| Formula | System | Method | Remark | Result |
|---|---|---|---|---|
| one adsorbed Cu atom on a (0001)-oriented Ru substrate compressed by 3% along both in-plane directions | - | r²SCAN+rVV10 | not checked against measurements | minimum activation energy for surface diffusion by hopping 0.105 eV |
| second transition state in the aqueous cleavage of the Si-N bond of Si(NH2)2(OH)-NHSiH3 (a cluster model of silicon nitride) by water (helped by F⁻) | 3 further explicit waters, etchant at 1 mol/L, associative path; at this point: 2 H transfers | B3LYP-D4/C-PCM | - | Si–N(leaving group) distance 1.746 Å; unsigned wavenumber of the imaginary mode 865 1/cm |
| amorphous Al2O3 with 7.2 OH per nm² | reaction [C2H3O2]* + MoCp2H2 → H* + [C2H3O2]MoH(C5H5)2* (MoCp2H2 = bis(cyclopentadienyl)dihydridomolybdenum) at a full inhibitor layer of acetic acid (bound by AcOH + OH* → C2H3O2* + H2O; 5.4 per nm²), 1.11 nm² cell | r²SCAN+rVV10 | not checked against measurements; one patch of a glass that a learned potential made; other bonds change too; the reference layer relaxed to a lower form; the slab has a lower form | ΔE, separated reactants → adsorbed products 1.33 eV |
| the aqueous cleavage of the Zr-N bond of ZrF3-NHZr(OH)3 (a cluster model of the oxidised surface of a nitride of Zr) by H2O2 (keeping its O-O bond) | 3 further explicit waters, etchant at 1 mol/L, a path on which the metal first binds the new group | ωB97M-V/C-PCM//B3LYP-D4 | this method missed its lab check; includes the metal's uptake of water; the metal may hold too few waters; forms with a further bridge, which can be much lower, were left out | free energy of the pre-reaction complex with respect to the isolated reactants at 25 °C -183.7 kJ mol⁻¹; G(TS1) − G(separated reactants) for Zr–O formation at 25 °C -152.7 kJ mol⁻¹; Gibbs energy change at 25 °C from the separated reactants to the first intermediate (bond uncleaved, metal bearing a new group other than water) -173.6 kJ mol⁻¹; relative Gibbs energy ΔG of INT2 (bond uncleaved, incoming non-water group bound to the metal, 25 °C, separated reactants as zero) -191.2 kJ mol⁻¹; Gibbs energy of the third transition state relative to the separated reactants (Zr-O forms and Zr-N breaks, 25 °C) -137.4 kJ/mol; Gibbs free energy of the product complex relative to the separated reactants at 25 °C -217.8 kJ mol⁻¹ |